DFT results

SiC (P63mc), S on C's site at the Si core of the Frank partial of vacancy type, 4H polytype, Burgers vector 1/4[0001], line along ⟨11-20⟩, fault plane (0001), lowest core structure found, one defect per 12.3 Å of line; HSE06 on r2SCAN geometries (remark: not checked against measurements); most stable charge state at the dislocation core with the Fermi level at mid-gap 2 e; ground-state charge of the defect in bulk material away from the dislocation, E$_{F}$ at the middle of the band gap 2 e; core-site defect level (+2/0) above bulk E$_{v}$ 1.77 eV; +2/+1 charge-state transition energy in the bulk crystal, away from the dislocation, referenced to the bulk valence band edge 2.59 eV; +1/0 charge-state transition energy in the bulk crystal, away from the dislocation, referenced to the bulk valence band edge 2.79 eV
added Sn atom in a-SiOCN (11% H), Fermi energy at midgap; HSE06 on r2SCAN geometries (remark: not checked against measurements; the glass is a bond-switching model; no lower charge was tried); ground-state charge state 0.00 e
GaAs (F-43m), interstitial Li at the perfect screw dislocation, Burgers vector 1/2⟨110⟩, line along ⟨110⟩, core structure: glide set, reconstructed with a double period, one defect per 16.0 Å of line; HSE06 on r2SCAN geometries (remark: not checked against measurements); most stable charge state at the dislocation core with the Fermi level at mid-gap 0.00 e; ground-state charge of the defect in bulk material away from the dislocation, E$_{F}$ at the middle of the band gap 1 e; core-site defect level (+1/0) above bulk E$_{v}$ 0.62 eV; core-site defect level (0/-1) above bulk E$_{v}$ 0.78 eV
an extra Sr atom in amorphous sp²-bonded BN, Fermi level at mid-gap; HSE06 on r2SCAN geometries (remark: not checked against measurements; the glass is a bond-switching model); ground-state charge state 2 e